defect complex of an oxygen vacancy and an added nitrogen atom near the a-SiO₂/a-InGaZnO₄ heterointerface (model 2) (6.6 angstroms inside the InGaZnO₄ (amorphous) from interface 1) was studied in HISS (remark: one site in one model; not checked against measurements), where its Eb(N) at constant q = 0 (vs. free N atom, Eb > 0 means bound) equals 5.30 eV and its binding energy with respect to atomic N (positive = exothermic binding) at EF = EC of amorphous InGaZnO₄ equals 7.04 eV.
an O vacancy with added N near the interface of amorphous Al2O3 on amorphous InGaZnO4 (2.5 Å into the amorphous InGaZnO4 from interface 2) was studied in r2SCAN (remark: one site in one model; not checked against measurements), where its Eb(N) at constant q = 0 (vs. free N atom, Eb > 0 means bound) equals 4.07 eV.
Within HISS, an O vacancy with added N near the interface of amorphous Al2O3 on amorphous InGaZn4O7 (1.9 Å into the amorphous Al2O3 from interface 1) (remark: one site in one model; a lower structure may be missing; includes a wider rearrangement of the stack; not checked against measurements) is found to have a detachment energy of nitrogen as a free atom when the Fermi level lies at the valence band edge of amorphous InGaZn₄O₇ of 5.70 eV and a binding energy with respect to atomic N (positive = exothermic binding) at EF = EV + Eg/2 of amorphous InGaZn₄O₇ of 2.30 eV.